With HSE06-D3(BJ)//r2SCAN+rVV10, we obtain for the etch step (*O)3Si(OCH3) + HF(g) → (*O)2SiF(OCH3) + *OH (HF breaking the Si-O back bond) on (101) surface of α-cristobalite SiO2 with a single-silanol density of 4.9 nm⁻² (in-plane cell area of 1.63 nm²) (remark: r2SCAN+rVV10 missed its lab check on barriers) a reaction barrier measured from the adsorbed initial state of 1.70 eV, a ΔETS vs. isolated reactants of 0.98 eV and a reverse barrier of 0.61 eV. Calculations on the reaction H2(g) + Cl* → H* + HCl(g) (exchange with a surface group; the two bonds swap partners) at a surface Si atom on Cl-passivated Si(001)-(2×1) with +1.5% biaxial in-plane strain (surface supercell of 2.44 nm²) with HSE06-D3(BJ)//r2SCAN+rVV10 (remark: not checked against measurements) yield an activation energy with respect to the adsorbed reactant of 1.93 eV, an energy of the transition state above the separated reactants of 1.88 eV and a reverse barrier from the adsorbed products of 1.28 eV.